MACE-MPA-0 (machine-learned potential) predicts that K2Bi2SnS6 [P-31m] has a modulus of rigidity (Hill average) of 12.68 GPa, a VRH-averaged elastic modulus E of 32.76 GPa, a maximum zone-centre vibrational frequency of the computational cell of 264.1 cm-1, a νH of 0.292, a longitudinal sound velocity vl (polycrystalline) of 3.214 km s⁻¹ and a transverse sound velocity vt of the polycrystalline aggregate of 1.741 km s⁻¹. EAM (force field) gives a (11-20)-oriented surface of L11 NiCu (3.8 Å thick film) an E_surf of 2.88 J m⁻². GGA-PBEsol gives the neutral In vacancy (site 4 of 4) in In₂GaAs₂Sb [P3m1] (supercell of 36 atoms) (remark: doubtful) a total spin moment ms of the cell of 0.332 μ_B and a maximum site-projected spin moment of 0.055 μ_B. PBE+D3(BJ) predicts that the neutral Bi vacancy (5-fold site) in Bi₂SO₅ [Aem2] (relative to the pure elements, supercell of 32 atoms) (remark: doubtful) has a defect formation enthalpy ΔHf of 6.43 eV. GGA-PBE predicts that the (111) surface of Tl2SnCl6 [Fm-3m] (11.9 Å film) has an electron affinity of 4.74 eV. r2SCAN+D3(BJ) predicts that YTaSe₃S₃ [Pm] has a ΔEf of -1.10 eV atom⁻¹. GGA-PBE predicts that Hf₂ZrN₂ [P2/m] has a density of electronic states g(E) within roughly 0.4 eV on either side of the Fermi level of 0.388 states/eV per atom. PET-MAD-S 1.6 (machine-learned potential) predicts that a (0 0 1)-oriented surface of monoclinic InGaO₃ (11.8 Å thick film) has an E_surf of 1.58 J m⁻². r²SCAN gives CoPdNi₄Si₁₂ [Cmmm] a mean nearest-neighbour (NN) distance of palladium for a coordination number of 8 of 2.445 angstrom. PBE+D3(BJ) gives TaMoS4 [P-6m2] (under +1% of biaxial strain in the (0001) plane) a density of electronic states g(E) within roughly 0.4 eV on either side of the Fermi level of 0.334 states/eV per atom. LDA gives a nanosheet of Sb₂Se₂Te [R3m] (1-layer slab) (remark: doubtful) an electron affinity of 4.51 eV. r²SCAN gives a nanosheet of TiS₃ an ionization potential of 5.57 eV. GGA-PBEsol predicts that the (11-20) surface of PtSeTe [P3m1] (3.9 Å film) has an ionization potential of 4.21 eV. vdW-DF predicts that NbTaSi2 [Pmm2] has a density of electronic states g(E) within roughly 0.4 eV on either side of the Fermi level of 0.479 states/eV per atom. GGA-PBE predicts that the neutral Ta vacancy in TaNbO₅ [C2/m] (supercell of 28 atoms) has an average nearest-neighbor outward relaxation at the defect site of 0.194 angstrom and a maximum change in position of a host atom of 0.765 angstrom. PBE+D3(BJ) predicts that a sheet of Pt3Te2 [I4/mmm] (4 layers) has an energy of cleavage of 0.81 J m⁻².